PBEsol on HSE06 geometries predicts that Si on C's site (charge +1; spin moment 1 μB; 0.4 Å into the 4H-SiC from the interface at the C face (000-1) of 4H-SiC; nearest its centre are Si at 0.0 Å, Si at 2.2 Å and Si at 2.2 Å) in a stack of SiO2 on the basal planes of 4H-SiC (remark: atoms' shifts narrowly missed their lab check; one small model of the interface) has an initial-state Si 2p binding-energy shift caused by the defect (one atom 2.2 Å from the defect's centre, the lower in value of 2 sorts there) of 0.03 eV, an initial-state Si 2p binding-energy shift caused by the defect (one atom 2.2 Å from the defect's centre, the higher in value of 2 sorts there) of 0.38 eV, an initial-state Si 2p binding-energy shift caused by the defect (one atom 2.3 Å from the defect's centre, the lower in value of 2 sorts there) of 0.22 eV, an initial-state Si 2p binding-energy shift caused by the defect (one atom 2.3 Å from the defect's centre, the higher in value of 2 sorts there) of 0.37 eV, an initial-state O 1s binding-energy shift caused by the defect (one atom 3.0 Å from the defect's centre, the lower in value of 2 sorts there) of 0.41 eV and an initial-state O 1s binding-energy shift caused by the defect (one atom 3.0 Å from the defect's centre, the higher in value of 2 sorts there) of 0.58 eV.
HSE06 on r2SCAN geometries gives an O atom (bonded to 3 In and 1 Ga; 2.97 Å from the defect) at interstitial H (charge +1; as a hydroxyl; nearest metals In at 2.5 Å, In at 2.6 Å, In at 2.7 Å, In at 2.7 Å and Ga at 3.2 Å) in amorphous InGaO_x (In/Ga = 2/1) (remark: such values missed their lab check; a learned potential made the glass) a quadrupole coupling C_Q of ¹⁷O of 2.79 MHz.
DD-PBE0 on HSE06 geometries predicts that the Ge_Al–Ge_Al complex in AlN (charge +1, spin 1/2, about Cs symmetry, nucleus: Al with 4 N at 1.88 to 1.90 Å, 3.16 Å from the atom with the most spin, mean of 2 alike) (remark: this charge is never the stable one) has a quadrupole coupling eQVzz/h of ²⁷Al of -2.20 MHz and a net spin on the atom (in its Voronoi cell) of 0.009 electrons.
HISS gives the N_Ge–Al_Ge complex in Ge (net spin 1 μB at charge -1 and 0 μB at charge -2) (remark: one charge is never the lowest (negative U)) a mass-weighted displacement ΔQ between the charge states (-1/-2) of 3.61 amu^½ Å and a largest displacement of an atom between the charge states (-1/-2) of 0.30 Å.
r2SCAN predicts that heavily doped GaAs (F-43m) with 3.12% substitution of Ga by Ca ([Ca] = 6.9×10²⁰ cm⁻³) (periodic array of neutral dopants, at the undoped r2SCAN lattice) (remark: not checked against measurements) has a change from spin-orbit coupling in the Fermi level's depth in the band (undoped host with as many holes in rigid bands) of 0.097 eV.
LAK on r2SCAN geometries predicts that a Ga atom (with a share of the trapped electrons; neighbours O at 1.82, 1.85 and 1.88 Å; nearest metal In at 2.69 Å; 4.02 Å from the defect) at interstitial H (charge -1; as a hydroxyl; nearest metals In at 2.6 Å, In at 2.6 Å, In at 2.8 Å, In at 2.9 Å and Zn at 2.9 Å) in non-crystalline In–Ga–Zn oxide with [In]:[Ga]:[Zn] = 10:1:1 (remark: such values missed their lab check; a learned potential made the glass; metals trap two of the electrons, and in HSE06 such forms are almost never as stable as charge +1; includes a lasting rearrangement of the glass) has a quadrupole coupling C_Q of ⁷¹Ga of 14.2 MHz and a field-gradient asymmetry η of 0.29.
transition-state theory on PBEsol with r2SCAN+rVV10's prefactor gives the Mo monomer at an A step (square microfacet) on Mg(0001) (remark: the same calculation in r2SCAN+rVV10 missed its lab check on barriers; the adatom is metastable, as it's lower once it enters or rearranges the surface; the prefactor is assumed, and may be tenfold off; only a scale, as the barrier is under 3 kT) a rate per path of descending the step by exchange (25 °C) of 2.4e+12 s⁻¹, a rate per path of descending the step by exchange (100 °C) of 2.4e+12 s⁻¹, a rate per path of descending the step by exchange (250 °C) of 2.4e+12 s⁻¹ and a rate per path of descending the step by exchange (400 °C) of 2.4e+12 s⁻¹.
B3LYP-D4/C-PCM predicts that the first transition state in the aqueous oxidation of the Si-Si bond of Si(OH)3-Si(SiH3)3 (a cluster model of silicon) by peracetic acid (3 further explicit waters, etchant at 1 mol/L, multistep oxidation; at this point: Si-O forms and H transfer) has a Si-Si distance (bond to the leaving group) of 2.351 Å, a magnitude of the imaginary frequency of 171 cm-1, a Si-O distance (forming bond) of 2.272 Å and an angle between the forming bond and the bond to the leaving group of 79 degrees.